compound	symmetry	functional	average distance from Pt to its 4 nearest neighbors [Å]
Sr2Mg2PdPtSi4	C222	r²SCAN	2.570